First-principles data

formula, symmetry, case, theory, remark, result
orthorhombic HfTiO, Cmmm, -, "r²SCAN, with independent particles", -, thin-film extinction coefficient (k) at λ = 365 nm 2.26; film RI at 365 nm 2.34
tetragonal Be4Sb2SiTe3, I-4m2, -, DFT-r2SCAN, -, net spin moment 0.00 μB/atom
monoclinic LiGaTiSiO6, Cm, -, "PBEsol, of the electrons alone, at long wavelengths", -, refractive index 2.152; birefringence 0.279
tetragonal AlSi2, I4_1/amd, -, DFT-r2SCAN, -, cell volume per atom 21.9 Å³/atom
GeSe2S8O18F6, P-1, -, r²SCAN+D4, -, cell volume per atom 15.5 Å³/atom
Sc2CO, R-3m, "temperature: 300, bands: hse06, doping: 19", "Boltzmann transport at a constant relaxation time (r²SCAN's bands fitted to HSE06's, with spin-orbit coupling)", -, "p-type Seebeck coefficient S (10¹⁹ cm⁻³, 300 K, CRTA) 311 μV K⁻¹; transport effective mass at a hole density of 10¹⁹ cm⁻³ and 300 K 0.68 m0; complexity factor at 300 K under 10¹⁹ cm⁻³ hole doping 2.1; maximum p-type power factor at 300 K (τ = 10 fs) 7.4 μW/(cm K²); doping-optimized p-type power factor along the most favorable axis at 300 K for a 10 fs scattering time 8.1 μW/(cm K²); p-type PF_best/PF_worst at 300 K and the optimal doping for the best axis 1.4"
monoclinic CsCuPSe3, P2_1/c, "temperature: 300, doping: 20", r²SCAN with spin-orbit coupling, -, transport effective mass of electrons for n = 10²⁰ cm⁻³ at 300 K 0.94 m0; maximum n-type power factor at 300 K (τ = 10 fs) 6.4 μW/(cm K²); doping-optimised n-type power factor along the most favourable axis at 300 K for a 10 fs scattering time 7.9 μW/(cm K²); conductivity effective mass at a hole concentration of 10²⁰ cm⁻³ and 300 K 2.38 m0; maximum p-type power factor at 300 K (τ = 10 fs) 5.2 μW/(cm K²); doping-optimized p-type power factor along the most favorable axis at 300 K for a 10 fs scattering time 8.0 μW/(cm K²)
rhombohedral ScI3, R-3c, -, DFT-HSE06, -, theoretical bandgap 2.54 eV
orthorhombic Sr3SnS4, Pmm2, -, r²SCAN+rVV10, -, net spin moment 0.00 μB/atom
zinc-blende BP, -, "temperature: 300, grain: 20, mass of: P, mass: 14.0", "Boltzmann equation in r²SCAN, with P's mass set to 14", -, "relative coherence contribution to the lattice thermal conductivity at 300 K (BTE, r2SCAN, one element's mass changed) 0.14 %; four-phonon contribution to the total scattering rate of heat-carrying phonons at 300 K with one element's mass modified (BTE, r2SCAN) 1.5 %; Λ50 at 300 K (phonon BTE, r2SCAN, mass of one element changed) 333.7 nm; κph,a (300 K, r2SCAN BTE, modified mass for one atomic species) 509.73 W/mK; κl,b (300 K, BTE, r2SCAN, mass substitution on one element) 509.73 W/mK; phonon thermal conductivity in the c direction at 300 K from the BTE with r2SCAN force constants and one element assigned a different mass 509.73 W/mK"
cubic WBe2, Fd-3m, -, DFT-r2SCAN, -, shear modulus G 196 GPa; Young's modulus E 458 GPa
trigonal Ga2OF4, P-3c1, -, DFT-r2SCAN, -, E_form -2.66 eV atom⁻¹
CrVO4, C2/m, -, r²SCAN+U, -, D_calc 4.08 g/cc; energy above the convex hull of competing phases 31 meV atom⁻¹
cubic ZrZn, Pm-3m, -, DFT-r2SCAN, -, "rms Fermi velocity 4.12 10⁵ m/s; ħω_p,a 1.90 eV; ωp (E ∥ b) 1.90 eV; ωp,c 1.90 eV"
triclinic Ba3GaN3HF, P-1, -, "a learned potential, on a structure that the potential relaxed and DFT didn't", -, "MLIP-relaxed volume (no DFT relaxation) 17.99 Å³/atom; formation energy from a machine-learning potential on its own relaxed structure without DFT relaxation -1.234 eV atom⁻¹; MLP-predicted formation energy with respect to competing phases for a structure relaxed by the MLP only, without DFT 43 meV atom⁻¹"
LuInN2, R-3m, -, DFT-HSE06, -, theoretical direct band gap 2.84 eV; theoretical band gap including spin-orbit coupling 2.55 eV
trigonal Li2MgHfNb2W3O18, P3, -, DFT-HSE06, -, theoretical band gap including spin-orbit coupling 4.49 eV; D_calc 6.42 g/cc; energy above the convex hull of competing phases 48 meV atom⁻¹
rhombohedral AgZnInF6, R3, -, r²SCAN+rVV10, -, net spin moment 0.00 μB/atom
orthorhombic KCdGaSb2, Pnma, -, HSE06+D3, -, theoretical bandgap 0.00 eV
rhombohedral ZnGaBO4(01-12) surface, R3, -, DFT-r2SCAN, may be polar, surface energy γ 1.21 J/m²
trigonal SrY5P2S4, P-3m1, -, DFT-PBEsol, -, shear modulus G 56 GPa; Young's modulus E 138 GPa
cubic ZnBe3Te4, I-43m, -, DFT-r2SCAN, -, E_form -0.48 eV atom⁻¹
trigonal Hf2TeO6, P-31m, -, r²SCAN+rVV10, -, D_calc 8.40 g/cc; energy above the convex hull of competing phases 228 meV atom⁻¹; cohesive energy per atom 6.41 eV atom⁻¹
tetragonal Ta2NbN4, I4/mmm, -, r²SCAN+rVV10, -, ratio of the two largest principal plasma energies (smaller/larger) 1; solar absorptance of a flat surface 34 %; light transmittance τv of a layer of thickness 10 nm under daylight illumination 27 %; plasmonic figure of merit −ε′/ε″ at 633 nm 0.00; reflectance (633 nm) 68 %; reflectivity difference ΔR between polarisations at λ = 633 nm 3 points